Formula	Symmetry	Method	Cell volume per atom [A^3/atom]
orthorhombic AuCu2PdSn2	Cmcm	DFT-PBE	18